Simulation summary

Compound & Symmetry & Method & Result \\
\hline
MgZnCd2S2Se2 & Pm & DFT-r2SCAN & mean separation ⟨d⟩ between cadmium and its 4 closest neighbors 2.593 Å; mean separation ⟨d⟩ between zinc and its 4 closest neighbors 2.426 Å \\
Cd3ZnTe4 & Pm & DFT-r2SCAN & mean separation ⟨d⟩ between cadmium and its 4 closest neighbors 2.830 Å \\
HgZnCd2Te4 & Pmm2 & DFT-HSE06 & mean separation ⟨d⟩ between cadmium and its 4 closest neighbors 2.832 Å \\
MgZnCdSSe2 & Cc & DFT-HSE06 & mean separation ⟨d⟩ between cadmium and its 4 closest neighbors 2.631 Å; mean separation ⟨d⟩ between zinc and its 4 closest neighbors 2.445 Å \\